Q: What does r²SCAN give for hexagonal YAuZn in P$\bar{6}$2m, hexagonal?
A: The volume is 20.6 Å³ per atom.

Task: estimate the r²SCAN result for tetragonal La$_{2}$MnPd$_{3}$As$_{4}$ in P$\bar{4}$m2, tetragonal.
Answer: electrons per atom (filled shells, La 5d) 2.1, band centre from the Fermi level (filled shells, La 5d) -2.99 eV, electrons per atom (filled shells, La 4f) 0.2, band centre from the Fermi level (filled shells, La 4f) -1.93 eV, electrons per atom (filled shells, Mn 3d) 5.5 and band centre from the Fermi level (filled shells, Mn 3d) -3.25 eV

Task: estimate the r²SCAN result for tetragonal BaPdPtGa$_{2}$ in P4/nmm, tetragonal.
Answer: width of hyperbolic range 0.00 eV and mean interband ε2 from 800 to 2500 nm 36

Task: estimate the r2SCAN+U result for triclinic ZnVP$_{2}$O$_{7}$ in P$\bar{1}$, triclinic.
Answer: electron mass (at 8° from [01−1]) 0.47 m_e, electron mass (at 10° from a) 0.53 m_e and electron mass (at 16° from [011]) 0.59 m_e

Q: What does r²SCAN give for rhombohedral Mg$_{6}$IrZn$_{12}$ in R$\bar{3}$, rhombohedral?
A: The interband ε2 (3 eV) is 12 and the interband ε2 (5 eV) is 3.5.

Task: estimate the r²SCAN result for La3Ni7Pd2 in R-3m.
Answer: interband ε2 (0.5 eV) 62, interband ε2 (0.75 eV) 43, interband ε2 (1 eV) 47, interband ε2 (1.25 eV) 39, interband ε2 (1.5 eV) 32 and interband ε2 (2 eV) 25

Task: estimate the r2SCAN+rVV10 result for Ag2SiTe4 in I-42m.
Answer: nearest neighbours (Si–Te) 2.52 Å and nearest neighbours (Ag–Te) 2.73 Å

Q: What does r²SCAN give for rhombohedral SrMg$_{2}$CuAu$_{4}$ in R$\bar{3}$m, rhombohedral?
A: The volume is 20.3 Å³ per atom.

Task: estimate the r2SCAN+U shifted to the HSE06 gap result for monoclinic Ni$_{3}$Mo$_{2}$O$_{8}$(TeO$_{3}$) in C2/m, monoclinic.
Answer: onset of direct absorption at 1 per μm 4.07 eV, theoretical onset above band gap 0.22 eV, onset of direct absorption at 10 per μm 4.37 eV, direct absorption at 589 nm 0.00 per μm and efficiency of an ideal solar cell 0.5 μm thick by direct absorption 0.0 %

Task: estimate the r²SCAN result for orthorhombic CaMnTa$_{2}$N$_{4}$ in Cmcm, orthorhombic.
Answer: net magnetic moment 0.00 μB per atom

Task: estimate the r2SCAN+rVV10 shifted to the HSE06 gap result for monoclinic H$_{6}$TeO$_{6}$.
Answer: refractive index at 589 nm (along b) 1.61, refractive index at 589 nm (at 40° from a) 1.61 and refractive index at 589 nm (at 49° from c) 1.64

Q: What does r2SCAN+rVV10 give for triclinic C$_{10}$H$_{15}$ClCuN$_{2}$O$_{2}$S in P$\bar{1}$, triclinic?
A: The electron mass (at 12° from c) is 30 m_e.

Task: estimate the r²SCAN result for orthorhombic KY$_{2}$CuS$_{4}$ in Cmcm, orthorhombic.
Answer: distance to the next valence band 0.10 eV

Task: estimate the r²SCAN result for Ti5Zn in P-62m.
Answer: interband ε2 (0.5 eV) 69, interband ε2 (0.75 eV) 70, interband ε2 (1 eV) 50, interband ε2 (1.25 eV) 39, interband ε2 (1.5 eV) 36 and interband ε2 (2 eV) 23

Q: What does r²SCAN give for Ti2MoZn in Fm-3m?
A: The plasma frequency is 4.29 eV, the rms Fermi velocity is 3.19 ×10⁵ m/s and the resistivity times mean free path is 9.30 ×10⁻¹⁶ Ω m².

Task: estimate the r²SCAN result for tetragonal LaYMn$_{2}$Si$_{2}$ in P4mm, tetragonal.
Answer: resistivity times mean free path along worst axis 69.4 ×10⁻¹⁶ Ω m²

Q: What does r2SCAN+rVV10 give for monoclinic SrSn$_{6}$Bi$_{2}$ in C2/m, monoclinic?
A: The states at Fermi level with spin-orbit coupling is 0.32 per eV per atom.

Q: What does r²SCAN give for cubic La$_{4}$Rh$_{7}$Sb$_{6}$ in Im$\bar{3}$m, cubic?
A: The unscreened plasma energy of free electrons is 2.17 eV, the lowest plasmon is 14.96 eV, the sunlight absorbed by an opaque piece is 48 %, the daylight through a 10 nm film is 34 % and the mean interband ε2 from 800 to 2500 nm is 35.

Q: What does r²SCAN give for Sr2ZnGa in Fm-3m?
A: The states at the Fermi level is 0.77 per eV per atom.

Task: estimate the r2SCAN+rVV10 result for triclinic C$_{20}$H$_{28}$N$_{2}$O$_{10}$ in P$\bar{1}$, triclinic.
Answer: nearest neighbours (H–O) 0.97 Å, nearest neighbours (H–N) 1.01 Å, nearest neighbours (C–H) 1.08 Å, nearest neighbours (C–O) 1.22 Å and nearest neighbours (C–C) 1.38 Å

Task: estimate the r2SCAN+SOC result for monoclinic Fr$_{5}$RbF$_{6}$ in C2/m, monoclinic.
Answer: valence spin splitting 0.00 meV, valence spin splitting coefficient α 0.00 eV Å, conduction spin splitting 0.00 meV and conduction spin splitting coefficient α 0.00 eV Å

Q: What does r²SCAN give for monoclinic Y$_{8}$Pd$_{2}$Au in C2/m, monoclinic?
A: The states at Fermi level with spin-orbit coupling is 0.97 per eV per atom.

Task: estimate the HSE06 result for RbAsClF3 in P-1.
Answer: theoretical band gap 5.83 eV

Task: estimate the r²SCAN result for tetragonal SrAg$_{2}$InS$_{4}$ in I$\bar{4}$2m, tetragonal.
Answer: elastic constant (C11) 114 GPa, elastic constant (C12) 61.0 GPa, elastic constant (C13) 26.3 GPa, elastic constant (C33) 69.3 GPa, elastic constant (C44) 15.1 GPa and elastic constant (C66) 23.6 GPa